Simulation summary

wurtzite AlN co-doped with Zn (16.7% of cation sites) and Ta (8.33% of cation sites), σ = 0, Al₃₆Zn₈Ta₄N₄₈ SQS (one configuration), homogeneous P reversal, wurtzite → h-BN-like → inverted wurtzite by r2SCAN+rVV10 -> average anion displacement relative to the cations 1.194 Å, effective charge per anion over the polarisation reversal path -2.99 e
polar orthorhombic (Pca21) HfO2 with Dy on 12.5% of the cation sites and compensating vacancies on 3.12% of the O sites, stress-free, one quasi-random Hf28Dy4O62 cell, uniform polarization reversal with oxygen crossing the cation planes, through Pbcm by r2SCAN+rVV10 -> average anion displacement relative to the cations 0.754 Å, effective charge per anion over the polarisation reversal path -2.02 e
vacancy-compensated, anion-doped Pca2₁ Hf₀.₅Zr₀.₅O₂ with N on 3.12% of anion sites and 1.56% of O sites empty, zero stress, single Hf₁₆Zr₁₆O₆₁N₂ SQS, homogeneous polarization switching via Pbcm, O ions crossing the cation planes by r2SCAN+rVV10 -> average anion displacement relative to the cations 0.709 Å, effective charge per anion over the polarisation reversal path -2.02 e
La-substituted wurtzite GaN (8.33% cation-site substitution), (0001) film with ε_xx = ε_yy = -3% in the film plane, one Ga₄₄La₄N₄₈ SQS supercell, all dipoles reversed together via the layered hexagonal structure by r2SCAN+rVV10 -> average anion displacement relative to the cations 1.394 Å, effective charge per anion over the polarisation reversal path -2.88 e
polar orthorhombic Hf₀.₅Zr₀.₅O₂ (space group Pca2_1) with 6.25% of the cations replaced by Sc and 6.25% by Ta, σ = 0, one Hf₁₄Zr₁₄Sc₂Ta₂O₆₄ SQS supercell, coherent polarization reversal with polar/spacer layer exchange by r2SCAN+rVV10 -> average anion displacement relative to the cations 0.570 Å, effective charge per anion over the polarisation reversal path -1.96 e
Be,O-codoped wurtzite GaN with 4.17% of the cation sites occupied by Be and 4.17% of the anion sites by O, σ = 0, Ga₄₆Be₂N₄₆O₂ SQS (one configuration), homogeneous P reversal, wurtzite → h-BN-like → inverted wurtzite by r2SCAN+rVV10 -> average anion displacement relative to the cations 1.274 Å, effective charge per anion over the polarisation reversal path -2.92 e
polar orthorhombic ZrO₂ (space group Pca2_1) with 3.12% of the cations replaced by La and 3.12% by Nb, σ = 0, one Zr₃₀LaNbO₆₄ SQS supercell, coherent polarization reversal with polar/spacer layer exchange by r2SCAN+rVV10 -> average anion displacement relative to the cations 0.570 Å, effective charge per anion over the polarisation reversal path -1.97 e
Pca2₁ Hf₀.₅Zr₀.₅O₂, Hf₁₆Zr₁₆O₆₄ SQS (one configuration), (001) film strained biaxially by +2%, collective polarization reversal, o-t-o path by r2SCAN+rVV10 (remark: the tetragonal structure is no minimum here, so the path may pass by others) -> average anion displacement relative to the cations 0.529 Å, effective charge per anion over the polarisation reversal path -1.87 e
polar orthorhombic (Pca21) Hf₀.₅Zr₀.₅O₂ with Si on 6.25% of the cation sites, (001) film, -2% biaxial strain, Hf₁₅Zr₁₅Si₂O₆₄ SQS cell, homogeneous polarization switching with polar and spacer layers interchanged by r2SCAN+rVV10 -> average anion displacement relative to the cations 0.488 Å, effective charge per anion over the polarisation reversal path -2.00 e
polar Pca2₁ phase of Hf₀.₅Zr₀.₅O₂ with 6.25 cat.% Y and compensating vacancies on 1.56% of O sites, Hf₁₅Zr₁₅Y₂O₆₃ SQS (one configuration), (001) film strained biaxially by -3%, collective polarization reversal, o-t-o path by r2SCAN+rVV10 -> average anion displacement relative to the cations 0.567 Å, effective charge per anion over the polarisation reversal path -2.07 e
polar Pca2₁ phase of Hf₀.₅Zr₀.₅O₂ with 6.25 cat.% Sc and compensating vacancies on 1.56% of O sites, (111)-oriented film at -3% epitaxial strain, biaxial, one Hf₁₅Zr₁₅Sc₂O₆₃ special quasirandom structure, uniform switching through the Pbcm phase, oxygen ions passing through the cation planes by r2SCAN+rVV10 -> average anion displacement relative to the cations 0.717 Å, effective charge per anion over the polarisation reversal path -2.01 e
polar orthorhombic (Pca21) ZrO2 with Sn on 6.25% of the cation sites, stress-free, one quasi-random Zr30Sn2O64 cell, uniform polarization reversal with oxygen crossing the cation planes, through Pbcm by r2SCAN+rVV10 -> average anion displacement relative to the cations 0.712 Å, effective charge per anion over the polarisation reversal path -2.03 e